- α-cristobalite SiO2(101) with 4.9 single silanols per nm², reaction O-Ga(NMe2)2* + H2O → O-Ga(NMe2)(OH)* + HNMe2 (co-reactant's ligand exchange; following O-H* + Ga(NMe2)3 → O-Ga(NMe2)2* + HNMe2; the grafted Ga is bonded to one O and one OH of the surface), 1.63 nm² cell: HSE06-D3(BJ)//r2SCAN+rVV10 lowest unoccupied level of the slab (after the step, with any gaseous product gone, relative to vacuum) -1.24 eV
- hydrogen-passivated Si(100)-2×1 surface with one hydrogen atom on each dimer atom, etch step (*Si)2(*SiH)Si• + SF6(g) → (*Si)2(*SiH)SiF + SF5(g) (the dangling bond taking F from SF6), in-plane cell area of 1.18 nm²: r2SCAN+rVV10 (remark: its k-points omit Γ, so the gap may be too wide) lowest unoccupied level of the slab (after the step, with any gaseous product gone, relative to vacuum) -3.79 eV